{"compound": "anti-rutile Ti2N", "method": "r²SCAN+DMFT at 600 K with no U on the anions", "DMFT optical spectral weight below 0.5 eV relative to band theory [%]": 92, "DMFT luminous transmittance of a 10 nm thick metallic film [%]": 25, "solar-weighted absorptance of a smooth, flat surface from dynamical mean-field theory [%]": 46.7, "DMFT-calculated linear absorption coefficient for 5000 nm light [per μm]": 34.3, "DMFT-calculated reflectivity R at λ = 5000 nm [%]": 90, "calculated paramagnetic-state gap in the dynamical mean-field theory calculation of optical properties [eV]": 0.0}
{"compound": "Ca2NiO4", "space_group": "I4/mmm", "method": "r²SCAN+DMFT at 600 K with no U on the anions", "DMFT optical spectral weight below 0.5 eV relative to band theory [%]": 113, "T_vis of a 10 nm film from DMFT [%]": 70.9, "DMFT-calculated solar-weighted absorptance of the optically smooth metal [%]": 59, "DMFT-calculated linear absorption coefficient for 633 nm light [per μm]": 26.3, "DMFT-calculated reflectivity R at λ = 633 nm [%]": 37, "calculated paramagnetic-state gap in the dynamical mean-field theory calculation of optical properties [eV]": 0.0}
{"compound": "Ti4PN3", "space_group": "P63/mmc", "method": "r²SCAN+DMFT at 600 K with no U on the anions", "DMFT optical spectral weight below 0.5 eV relative to band theory [%]": 99, "DMFT luminous transmittance of a 10 nm thick metallic film [%]": 36, "solar-weighted absorptance of a smooth, flat surface from dynamical mean-field theory [%]": 35.1, "DMFT-calculated linear absorption coefficient for 5000 nm light [per μm]": 28.9, "DMFT-calculated reflectivity R at λ = 5000 nm [%]": 85, "calculated paramagnetic-state gap in the dynamical mean-field theory calculation of optical properties [eV]": 0.0}
{"compound": "Ti8ON7", "space_group": "Fm-3m, cubic", "method": "r²SCAN+DMFT at 600 K with no U on the anions", "DMFT optical spectral weight below 0.5 eV relative to band theory [%]": 92, "DMFT luminous transmittance of a 10 nm thick metallic film [%]": 55, "solar-weighted absorptance of a smooth, flat surface from dynamical mean-field theory [%]": 29.3, "DMFT-calculated linear absorption coefficient for 5000 nm light [per μm]": 43.4, "DMFT-calculated reflectivity R at λ = 5000 nm [%]": 92, "calculated paramagnetic-state gap in the dynamical mean-field theory calculation of optical properties [eV]": 0.0}
{"compound": "NiIrO4", "space_group": "Cmmm", "method": "r²SCAN+DMFT at 600 K with no U on the anions", "DMFT optical spectral weight below 0.5 eV relative to band theory [%]": 57, "T_vis of a 10 nm film from DMFT [%]": 38.9, "DMFT-calculated solar-weighted absorptance of the optically smooth metal [%]": 56, "DMFT-calculated linear absorption coefficient for 633 nm light [per μm]": 43.8, "DMFT-calculated reflectivity R at λ = 633 nm [%]": 40, "calculated paramagnetic-state gap in the dynamical mean-field theory calculation of optical properties [eV]": 0.0}
{"compound": "Ti4SnN3", "space_group": "P6_3/mmc, hexagonal", "method": "r²SCAN+DMFT at 600 K with no U on the anions", "DMFT optical spectral weight below 0.5 eV relative to band theory [%]": 96, "DMFT luminous transmittance of a 10 nm thick metallic film [%]": 29, "solar-weighted absorptance of a smooth, flat surface from dynamical mean-field theory [%]": 36.8, "DMFT-calculated linear absorption coefficient for 5000 nm light [per μm]": 36.3, "DMFT-calculated reflectivity R at λ = 5000 nm [%]": 90, "calculated paramagnetic-state gap in the dynamical mean-field theory calculation of optical properties [eV]": 0.0}